First-principles data

Q: What does rev-vdW-DF2 give for H2* → 2 H* on Al/Ni-terminated NiAl(110) (remark: this method missed its lab check; DFT didn't follow the whole path)?
A: The activation energy from the adsorbed reactant is 0.21 eV and the E_a,app (from the gas-phase reactant) is 0.17 eV.

Task: estimate the optB88-vdW//rev-vdW-DF2 result for the reaction Ru(cymene)(chd)* → Ru(cyclo[C(C(CH3)2)CHCHC(CH3)CHCH])(chd)* + H* on Ru(0001) precovered with 3.8 NH per nm² (1.59 nm² cell, chd: 1,3-cyclohexadiene, cymene: p-cymene) (remark: the same calculation in rev-vdW-DF2 missed its lab check on clean surfaces' barriers; the barrier may be too high, as the path starts above the reactants' lowest state).
Answer: activation energy from the adsorbed reactant 0.90 eV

Task: estimate the optB88-vdW//rev-vdW-DF2 result for the reaction Mo((CH3)3CN)2(N(CH3)2)2* → Mo((CH3)3CN)2(CH3NCH2)(N(CH3)2)* + H* on Mo(110) precovered with 9.1 H per nm² (1.75 nm² cell) (remark: the same calculation in rev-vdW-DF2 missed its lab check on clean surfaces' barriers).
Answer: activation energy from the adsorbed reactant 0.47 eV, E_a,app (from the gas-phase reactant) -3.73 eV and TS energy shift, covered minus clean surface, gas-referenced 0.46 eV

Q: What does r2SCAN+rVV10//rev-vdW-DF2 give for the surface reaction Pt(CH3)2(a) → Pt(CH3)(a) + CH3(a) over Si-terminated PtSi(011) (axes b < a < c) (remark: the same calculation in rev-vdW-DF2 missed its lab check; a pose with a barely broken bond is lower; the barrier may be too low, as DFT didn't follow the whole path; an earlier saddle may be higher; the top lies below the separated reactants or products)?
A: The activation energy from the adsorbed reactant is -0.07 eV.